ordered Mg0.75Hg0.25O (space group #187) by revTPSS → cell volume per atom 13 Å3/atom
KBaSeI (space group P4/mmm) by PET-OMAD-S (machine-learned potential) → incompressibility 22 GPa
rock-salt GaN (space group #225) by hybrid DFT (HSE06) → calculated electronic band gap 1.9 eV; vs experimental value: GaN (2H, P63mc): band gap = 3.39 eV (300 K)
ZrNbRu (space group I4mm) by PET-MAD-S 1.6 (machine-learned potential) (remark: without LO-TO splitting) → top zone-centre optical mode 256 cm^-1
ordered Hg0.25Mg0.75Te0.25Se0.75 (space group #160) by DFT (r2SCAN) → static ε_r 10
Na2BaSrSb2 (space group P-4m2) by DFT (PBEsol) → cell volume per atom 38 Å3/atom
ordered HgS0.4Se0.4Te0.2 (space group #44) by PET-MAD-S 1.6 (machine-learned potential) → incompressibility 47 GPa
ordered Ba0.5Sr0.5Ni2 (space group #71) by hybrid DFT (HSE06) → cell volume per atom 21 Å3/atom
Mg4PtAu3Sb4 (space group #215) by DFT (r2SCAN) → Γ-point frequency of the computational cell's topmost phonon branch 245.9 cm^-1, energy of mixing ΔE_mix (reference states: MgPtSb and MgAuSb, both in space group F-43m) -28.09 meV atom⁻¹
Ca3ZnN2O (space group #123) by DFT (PBEsol) → harmonic mean of the directional hole effective masses 0.651 mₑ, G_VRH 55.42 GPa, Young's modulus (Voigt–Reuss–Hill average) 139.2 GPa, elastic tensor component C11 173.3 GPa, elastic tensor component C12 41.28 GPa
YPtAu2 (space group P4/mmm) by PET-OMAD-S (machine-learned potential) → incompressibility 143 GPa
ordered Sn0.3Si0.7 (space group #119) by SevenNet-l3i5 (machine-learned potential) → cell volume per atom 25 Å3/atom
ordered Pd3In1.5Ga0.5Mg (space group #65) by DFT (r2SCAN) → formation energy from the elements -0.6 eV per atom
FeAlF5 (space group #71) by MN15 → magnetic moment 0.6 μB per atom
MgPb4S5 (space group #71) by DFT (PBEsol) → Debye temperature from elastic constants 239.1 K
ScAlN2 (space group R-3m) by PBEsol on HSE06 bands + spin-orbit coupling → orientation-averaged electron mobility at 300 K 527.5 cm²/(V s), electron mobility perpendicular to the c axis at 300 K 516.6 cm²/(V s), electron mobility μ_e in the c direction at 300 K 549.2 cm²/(V s), one-third of the trace of the hole mobility tensor at 300 K 350.9 cm²/(V s), basal-plane hole mobility at 300 K 197.2 cm²/(V s), c-axis μ_p at 300 K 658.4 cm²/(V s)
Rb2InBiBrCl5 (space group #1) by evGW0@r²SCAN → calculated electronic band gap 4.0 eV
CsK4CuO2Se (space group P4/mmm), -0.75% uniaxial strain along [001] by r²SCAN+D3(BJ)-ATM → cell volume per atom 28 Å3/atom
Ag2Au (space group #63) by DFT (r2SCAN) → cell volume per atom 17 Å3/atom
NbNi (space group #129) by HISS → cell volume per atom 14 Å3/atom
TiMo2GaC2 (space group #194) by r²SCAN+SOC → formation energy from the elements -0.5 eV per atom
MgCuZn (space group #74) by DFT (PBEsol) → cell volume per atom 15 Å3/atom
Cs2K2ZnP2 (space group #166), +1.5% biaxial strain in the (11-20) plane, other dimensions held by DFT (r2SCAN) → mean nearest-neighbour distance 2.905 angstrom, shortest P–X distance (X in the first shell) 2.208 angstrom, longest P bond length in the first coordination shell 2.208 angstrom
Li2LaInO4 (space group #121) by HSEsol → calculated E_g (direct) 4.774 eV, harmonic mean of the directional hole effective masses 2.739 mₑ, G_VRH 37.69 GPa, Young's modulus (Voigt–Reuss–Hill average) 100.7 GPa, elastic tensor component C11 246.1 GPa, elastic tensor component C12 74.01 GPa
ordered Hg0.75Zn0.25Te (space group #121) by hybrid DFT (HSE06) → calculated E_g (direct) 0.408 eV, harmonic mean of the directional hole effective masses 0.081 mₑ
ordered Ga0.5Al0.5P (space group #156), +2.4% shear strain between [1-100] and [0001] by PET-OMAD-S (machine-learned potential) → ΔE vs. the undeformed cell 1.356 meV atom⁻¹, σ_shear 0.874 GPa
BeCd3S4 (space group #215), +1% biaxial strain in the (001) plane by BLYP+D3(BJ) → static ε_r 9
LaLi4In (space group #65) by DFT (r2SCAN) → density ρ 3.429 g cm⁻³, mean nearest-neighbour distance 2.897 angstrom, a-axis lattice constant 5.543 angstrom, lattice parameter b 10.45 angstrom, lattice parameter c 4.708 angstrom, mean radius of the first coordination shell around the lithium site 2.994 angstrom
Cd3MgS4 (space group Amm2) by PET-OMat-S (machine-learned potential) → cell volume per atom 25 Å3/atom
ordered Rb0.5Cs0.5ZnAs0.75P0.25 (space group #8) by PET-MAD-S 1.6 (machine-learned potential) → G_VRH 24.44 GPa, Young's modulus (Voigt–Reuss–Hill average) 59.41 GPa, Γ-point frequency of the computational cell's topmost phonon branch 302.0 cm^-1, energy of mixing ΔE_mix (reference states: RbCsZn2P2 and RbCsZn2As2, both in space group P-3m1) 3.292 meV atom⁻¹, Poisson's ratio (Voigt–Reuss–Hill average) 0.215, longitudinal sound speed in the polycrystalline material 3.837 km s⁻¹
Cs5AuO2S (space group #123) by DFT (r2SCAN) → cell volume per atom 37 Å3/atom
Ba2MgAu (space group #123) by DFT (PBEsol) → Debye temperature from elastic constants 150.8 K